Calculations on trigonal Al<sub>2</sub>Ga<sub>2</sub>N<sub>3</sub>As [P3m1] (at 5 GPa) with hybrid DFT (HSE06) (remark: without LO-TO splitting) yield a maximum zone-center phonon frequency (no LO-TO splitting) of 737 cm^-1.
Calculations on MoNb2W3 [P4/mmm] with PET-MAD-S 1.6 (machine-learned potential) yield an atomic volume of 16.6 Å3/atom.
Calculations on trigonal ordered ZrS<sub>0.5</sub>Se<sub>0.5</sub>Te [P3m1] (+1% uniaxial strain along [11-20], other dimensions held) with r2SCAN+D3(BJ) (remark: without LO-TO splitting) yield a maximum zone-center phonon frequency (no LO-TO splitting) of 288 cm^-1.
Calculations on tetragonal Ca<sub>2</sub>SbAu [I4/mmm] with hybrid DFT (HSE06) yield an atomic volume of 26.5 Å3/atom.
Calculations on BaSrZnAg [F-43m] with DFT (r2SCAN) yield a crystallographic density D<sub>x</sub> of 5.196 g/cm3, a mean nearest-neighbor separation of 3.457 angstrom, a lattice parameter a of 7.984 angstrom and an average nearest-neighbor distance at the 8-coordinate Zn site of 3.457 angstrom.
Calculations on cubic In<sub>8</sub>AuAg<sub>3</sub> [Pm-3m] with PET-OMAD-S (machine-learned potential) yield a Voigt–Reuss–Hill shear modulus of 11.78 GPa, an E<sub>VRH</sub> of 33.15 GPa, a maximum phonon frequency at Γ (simulation cell) of 150.5 cm^-1, an AuIn<sub>2</sub>–AgIn<sub>2</sub> mixing energy (Fm-3m endmembers as reference) of 1.238 meV atom⁻¹, a Poisson's ratio (Voigt–Reuss–Hill average) of 0.407 and an aggregate compressional wave velocity V<sub>P</sub> of 2.972 km s⁻¹.
With DFT (r2SCAN), we obtain for monoclinic ordered Al<sub>0.5</sub>In<sub>1.5</sub>SiS [C2] a low-frequency dielectric constant of 14.1.
With PET-OMAD-S (machine-learned potential), we obtain for cubic InZnPt [F-43m] an aggregate compressional wave velocity V<sub>P</sub> of 3.436 km s⁻¹, a polycrystalline shear wave velocity of 1.294 km s⁻¹ and a Debye temperature Θ<sub>D</sub> from the average sound velocity of 162.7 K.
With HISS, we obtain for orthorhombic ordered Ta<sub>0.5</sub>Nb<sub>0.5</sub>BiO<sub>5</sub> [Amm2] (remark: without LO-TO splitting) a maximum zone-center phonon frequency (no LO-TO splitting) of 980 cm^-1.
With HISS, we obtain for trigonal Ca<sub>2</sub>SrF<sub>6</sub> [P-31m] (+1.6% biaxial strain in the (0001) plane) a calculated electronic band gap of 9.82 eV.
Calculations on Zn4S3O [P63mc] with r2SCAN-L yield a calculated electronic band gap of 1.71 eV.
Calculations on LiLu2RuO6 [P21/c] (-1.6% uniaxial strain along [010]) with HISS yield a magnetic moment per atom of 0.30 Bohr magnetons per atom.
With DFT (PBEsol), we obtain for tetragonal In<sub>2</sub>ScYN<sub>4</sub> [P4mm] (-2% biaxial strain in the (001) plane) (remark: without LO-TO splitting) a maximum zone-center phonon frequency (no LO-TO splitting) of 584 cm^-1.
With OFR2, we obtain for Cs2ZnH4 [I4/mmm] an atomic volume of 17.6 Å3/atom.
With r2SCAN+rVV10, we obtain for rhombohedral ordered Cd<sub>0.6</sub>Hg<sub>0.4</sub>S<sub>0.2</sub>Te<sub>0.8</sub> [R3m] a calculated electronic band gap of 0.19 eV.
Calculations on trigonal Ti<sub>3</sub>C<sub>2</sub>N [P-3m1] (+2.4% uniaxial strain along [1-100], other dimensions held) with DFT (PBEsol) yield a DOS within ~0.2 eV of E<sub>F</sub> of 0.241 states/eV per atom, an E<sub>strained</sub> − E<sub>unstrained</sub> of 9.233 meV atom⁻¹ and a uniaxial stress (tension positive) of 12.42 GPa.
Calculations on tetragonal ZnTiSc<sub>2</sub> [P4/mmm] with PET-MAD-S 1.6 (machine-learned potential) yield a wavenumber of the lowest-lying optical phonon at the Brillouin zone centre (negative if imaginary) of 146.9 cm^-1.
Calculations on tetragonal ordered Al<sub>0.2</sub>Ga<sub>0.8</sub>N [I4/m] with rev-vdW-DF2 (remark: doubtful: it includes the strain energy of another functional's geometry) yield a formation energy from the elements of -0.37 eV per atom.
With DFT (PBEsol), we obtain for SrLaNO [R3m] a C<sub>13</sub> of 63.49 GPa, a C<sub>33</sub> of 170.7 GPa, a C<sub>44</sub> of 46.67 GPa, a Poisson's ratio (Voigt–Reuss–Hill average) of 0.287, an aggregate compressional wave velocity V<sub>P</sub> of 5.413 km s⁻¹ and a polycrystalline shear wave velocity of 2.960 km s⁻¹.
With HISS, we obtain for tetragonal Au<sub>2</sub>MgCa [P4/mmm] (remark: without LO-TO splitting) a maximum zone-center phonon frequency (no LO-TO splitting) of 232 cm^-1.
Calculations on trigonal ordered Cd<sub>0.25</sub>Zn<sub>0.75</sub>S<sub>0.75</sub>Se<sub>0.25</sub> [P3m1] with DFT (PBEsol) yield a directionally averaged long-wavelength refractive index of 2.546.
Calculations on Cd3SnTe4 [R-3m] (on the lattice of Pb3SnTe4) with DFT (r2SCAN) yield a wavenumber of the lowest-lying optical phonon at the Brillouin zone centre (negative if imaginary) of -57.32 cm^-1.
Calculations on hexagonal PtBaS [P6<sub>3</sub>/mmc] with PET-OMAD-S (machine-learned potential) yield a wavenumber of the lowest-lying optical phonon at the Brillouin zone centre (negative if imaginary) of 55.40 cm^-1.
Calculations on K2TaRuO6 [Fm-3m] with DFT (r2SCAN) (remark: doubtful: the cells may be in different spin or electronic states, so their differences needn't come from the stated change) yield a formation energy from the elements of -2.14 eV per atom.